Calculated properties

Formula & Symmetry & Functional & Effective mass of electrons [m0] \\
\hline
tetragonal Ag$_{2}$SiP$_{2}$ & I-42d & r2SCAN, without spin-orbit coupling, over all directions & 0.21 \\